Simulation summary

At the r²SCAN level, Na₃Ti₄O₈ [R3̄m] (remark: the magnetic order is undecided) shows a largest atomic magnetic moment of 0.55 μ_B, a μ_0M_s of 0.00 T, a magnitude of the spin polarisation P at the Fermi energy of 0.00 % and an energy by which FM order is favored over the best competing order of -1 meV per magnetic atom.
According to r2SCAN+D4, NbSi₂P₄ [R3m] (remark: the magnetic order is undecided) has a largest atomic magnetic moment of 0.32 μ_B, a μ_0M_s of 0.05 T, a magnitude of the spin polarisation P at the Fermi energy of 23 % and an energy by which FM order is favored over the best competing order of 2 meV per magnetic atom.
According to r2SCAN+rVV10, Y₂MnTe₇ [Cmcm] has a largest atomic magnetic moment of 4.18 μ_B, a μ_0M_s of 0.00 T, a magnitude of the spin polarisation P at the Fermi energy of 0.00 % and an energy by which FM order is favored over the best competing order of -398 meV per magnetic atom.
According to r2SCAN+U, NaBiFeNbO₆ [R3] has a largest atomic magnetic moment of 3.97 μ_B, a μ_0M_s of 0.00 T and an energy by which FM order is favored over the best competing order of -15 meV per magnetic atom.
According to r2SCAN+U, CuNb₂O₆ [P222] (remark: the magnetic order is undecided) has a largest atomic magnetic moment of 0.71 μ_B, a μ_0M_s of 0.05 T and an energy by which FM order is favored over the best competing order of -2 meV per magnetic atom.
At the r2SCAN+U level, Na14Cu7Ti5Sn2O28 [P-1] (remark: the magnetic order is undecided) shows a largest atomic magnetic moment of 0.69 μ_B, a μ_0M_s of 0.13 T and an energy by which FM order is favored over the best competing order of 0.0 meV per magnetic atom.
According to r²SCAN, SrIr2O6 [P-31m] (remark: the magnetic order is undecided) has a largest atomic magnetic moment of 0.72 μ_B and a μ_0M_s of 0.00 T.
According to r2SCAN+rVV10, Sr₂GeMoO₆ [P4/mmm] has a largest atomic magnetic moment of 0.74 μ_B, a μ_0M_s of 0.00 T, a magnitude of the spin polarisation P at the Fermi energy of 0.00 % and an energy by which FM order is favored over the best competing order of -77 meV per magnetic atom.
According to r²SCAN, Mn₅Fe₃Si₁₆ [Cm] has a largest atomic magnetic moment of 1.45 μ_B, a μ_0M_s of 0.00 T and an energy by which FM order is favored over the best competing order of -24 meV per magnetic atom.
According to r²SCAN, Ca₂N [Pbcn] (remark: the magnetic order is undecided) has a largest atomic magnetic moment of 0.13 μ_B, a μ_0M_s of 0.16 T and a magnitude of the spin polarisation P at the Fermi energy of 55 %.
According to r²SCAN, Gd₂ReMnB₄ [P2₁/m] has a largest atomic magnetic moment of 7.06 μ_B, a μ_0M_s of 1.27 T, a magnitude of the spin polarisation P at the Fermi energy of 7 % and an energy by which FM order is favored over the best competing order of -52 meV per magnetic atom.
At the r2SCAN+rVV10 level, MgV₂S₄ [Pnnm] shows a largest atomic magnetic moment of 1.14 μ_B, a μ_0M_s of 0.00 T and an energy by which FM order is favored over the best competing order of -58 meV per magnetic atom.
According to r²SCAN, ZnVN₂ [I4̄2d] has a largest atomic magnetic moment of 0.83 μ_B, a μ_0M_s of 0.25 T and an energy by which FM order is favored over the best competing order of 61 meV per magnetic atom.
According to r2SCAN+rVV10, La₄Bi₂O₃ [P4₂/nnm] (remark: the magnetic order is undecided) has a largest atomic magnetic moment of 0.05 μ_B, a μ_0M_s of 0.04 T and a magnitude of the spin polarisation P at the Fermi energy of 2 %.
At the r²SCAN level, CaFeC [P42/nnm] shows a largest atomic magnetic moment of 2.53 μ_B, a μ_0M_s of 0.00 T, a magnitude of the spin polarisation P at the Fermi energy of 0.00 % and an energy by which FM order is favored over the best competing order of -247 meV per magnetic atom.
At the r2SCAN+rVV10 level, LiWAs [F4̄3m] shows a largest atomic magnetic moment of 0.90 μ_B, a μ_0M_s of 0.33 T, a magnitude of the spin polarisation P at the Fermi energy of 81 % and an energy by which FM order is favored over the best competing order of 80 meV per magnetic atom.